Compound, Space group, Functional, Mean bond length between the Zn site and its 4 nearest neighbours [angstrom]
Zn2Si2P3Sb, C2, r2SCAN, 2.434